First-principles data

compound  space group  method  hole polaron effective mass [m0]
Ge2ON2  Imm2  r²SCAN  2.6
Bi2Se2S  Pnma  r2SCAN+rVV10 and r2SCAN  1.0
ordered BeTe0.5S0.5  I-42d  r²SCAN  0.93
ordered AlSb0.5P0.5  I-42d  r2SCAN+rVV10 and r2SCAN  0.60
rhombohedral LaGaO3  -  r²SCAN  4.4
RbNd2CuS4  Cmcm  r²SCAN  1.9
K2NiF4-type Ca2GeO4  I4/mmm  r²SCAN  4.7
Zn2SnGeAs4  I-4  r²SCAN  0.37
AgCuIn2Te4  I-4  r2SCAN+rVV10 and r2SCAN  0.54
BaB2Se4  Cccm  r2SCAN+rVV10 and r2SCAN  0.93
In4AsP3  Amm2  r2SCAN+rVV10 and r2SCAN  0.44
chalcopyrite CdSnP2  I-42d  r2SCAN+rVV10 and r2SCAN  0.33